Computed values

NiPdPtGe (space group Fmmm, orthorhombic) by r²SCAN → K_0 198 GPa
LiAg2IrF6 (space group R-3), gap: HSE06, wavelength: 589, thickness: 500 by r2SCAN with independent particles and HSE06's gap → ε_∞ (IPA) 3.03